hexagonal Os (space group P6$_3$/mmc) by RPBE on rescaled r²SCAN geometries (remark: not checked against measurements) => bulk ballistic conductance per area at 300 K (along [10-10]) 1.12 ×10¹⁵ S/m²